At the HSE06-D3(BJ)//r2SCAN+rVV10 level, the etch step (*Si)2(*SiH)SnH + F2(g) → (*Si)(*SiH)SnHF + *SiF (F2 breaking the Sn-Si back bond; Sn in place of the reacting Si atom) on H-terminated Si(100)-(2×1) (one H per dimer atom) (in-plane cell area of 1.18 nm²) (remark: its k-points omit Γ, so the gap may be too wide) shows a computed pre-reaction bandgap of the thin slab with surface states of 2.08 eV, a highest occupied level of the slab relative to the vacuum level before reaction of -5.39 eV, an E_LUMO − E_vac of the slab before reaction of -3.31 eV, a computed Eg (thin slab with surface states, after the step, any gaseous product desorbed) of 2.27 eV, a top of the slab's occupied states relative to vacuum at the end of the step, with any evolved gas removed of -5.77 eV and a position of the slab's lowest empty electronic level after the step and loss of any gaseous product (vacuum level set to zero) of -3.50 eV.
According to HSE06-D3(BJ)//r2SCAN+rVV10, the etch step (*O)3SiCl + HF(g) + H2O(g) → (*O)3SiF + HCl(g) + H2O(g) (HF replacing Cl, with H2O as the proton's relay) on α-cristobalite SiO2(101) with 4.9 Cl per nm² (1.63 nm² cell) has a computed pre-reaction bandgap of the thin slab with surface states of 7.76 eV, a highest occupied level of the slab relative to the vacuum level before reaction of -9.28 eV, an E_LUMO − E_vac of the slab before reaction of -1.52 eV, a computed Eg of the thin slab at the TS, surface states included of 7.29 eV, a computed Eg (thin slab with surface states, after the step, any gaseous product desorbed) of 7.76 eV and a top of the slab's occupied states relative to vacuum at the end of the step, with any evolved gas removed of -9.33 eV.